r2SCAN with HSE06 band edges predicts that Li on Ga's site in Ga3AlP4 in P-43m (an ordered alloy) (remark: a further charge may be stable) has a highest stable charge state of 0.00 e and a lower end of the stable charge-state range of -2 e.
HSE06 ΔSCF on r2SCAN+rVV10 geometries gives an O atom (in C9H17N2O3Zr; bonded to H and O; accepting an H bond from O, donating an H bond to O) of the adsorbed product of the step O-Zr(C5H5)(NMe2)2* + O3 → O-Zr(C5H5)(NMe2)(NMeCH2-OOOH)* (earlier: ZrCp(NMe2)3 binds at O-H and loses NMe2 as HNMe2) on hydroxylated m-ZrO2(-111) slab with 4.5 bridge-bonded OH per nm² of surface (surface coverage 0.75 nm⁻²) (remark: not checked against measurements; the product may have lower forms; less sure, as electrons probably drifted into a level that the hole pulls down) an O 1s core-level shift with respect to O bound to another O in gaseous O3 of -3.24 eV.
r²SCAN predicts that vanadium replacing silicon adjacent to fluorine replacing carbon in 4H-silicon carbide (lowest-energy configuration for each charge state) (remark: not checked against measurements) has a relaxation volume in charge state -1 with the Fermi level at the valence band maximum of 9.9 Å^3, an Ω_rel for q = -1 with EF at the conduction-band minimum of 9.5 Å^3, a linear strain dependence of the formation energy under in-plane biaxial tension on (001), defect charge -1, Fermi level pinned at the valence band edge of 4 meV/%, a minimum ∂E_form/∂ε over orientations, uniaxial tension along [100] with lateral relaxation, charge state -1, Fermi level at Ev of -39 meV/% and a strain coefficient of the formation energy (tension positive) for uniaxial loading along [100] with free lateral relaxation, most positive over orientations, charge -1, Fermi level at EV of 22 meV/%.
r2SCAN ΔSCF on r2SCAN+rVV10 geometries predicts that a C atom (in C6H17N2Si; bonded to 3 H and N; C-N 1.50 Å; one of 3 alike) of reacted SiMe2(NMe2)2 (split into C6H17N2Si (on N and Si) and H (on N)) on bare β-Si3N4 (0001) surface (surface coverage 0.67 nm⁻²) (remark: its lab check passed, but had no case like this; the surface is metastable, as it has a lower form; other products may be lower) has a binding energy Eb of the carbon 1s level with respect to the vacuum level of the surface without adsorbates (calibrated to one measured line) of 291.65 eV.